Formula, Space group, Case, Method, Volume [A^3/atom]
Ga₂NAs, No. 156, +1% biaxial strain in the (11-20) plane, r²SCAN, 16.8
TaWMo₄, No. 65, -, EAM (force field), 16.0
La2GaAl2Ge, P-6m2, -, SevenNet-0 (machine-learned potential), 24.2
ordered Sc₀.₅Al₀.₅N, No. 123, +0.8% biaxial strain in the (001) plane, PET-MAD-S 1.6 (machine-learned potential), 10.1